Calculated properties

[DFT (PBEsol)] otherwise H-terminated Si(001)-2×1, band of the bend of SiH bonded to two Si (mixed with the bend of H bonded to two Si; the lower in wavenumber of 2 such; one mode per cell) at the reacting site after the step Cl* + H* → HCl(g) (with both atoms from the first of two neighbouring top atoms that aren't dimerised (SiH-Cl and SiH-H); each site atom also has an outer H), 2.4 nm² cell (remark: the product may have lower forms): harmonic frequency = 493 cm^-1
[DFT (PBEsol)] Q³ α-cristobalite SiO2(101) surface (4.9 SiOH nm⁻²), band of the bend of OH bonded to Si (mixed with the motion of the slab's own bonds; the lower in wavenumber of 2 such; one mode per cell) at the reacting site before the step O-SiH2I* + H2O → O-SiH2(OH)* + HI (earlier: SiH2I2 binds at O-H and loses I as HI), 1.6 nm² cell (remark: such values missed their lab check in r2SCAN+rVV10; less sure, as it couples to atoms that were held): harmonic frequency = 808 cm^-1